First-principles data

Crystal; Space group; measured; Functional; Result
W2ReO9; No. 164; -; PET-OMAD-S (machine-learned potential); "Hill-averaged shear modulus GH 124.3 GPa; Young's modulus (Voigt–Reuss–Hill average) 317.5 GPa; C11 398.0 GPa; C12 120.2 GPa; C13 193.7 GPa; C33 325.9 GPa"
strontium titanate; No. 194; SrTiO3 (cubic perovskite): smallest direct gap 3.75 eV (Γ-Γ); DFT-HSE06; calculated Eg (direct) 3.330 eV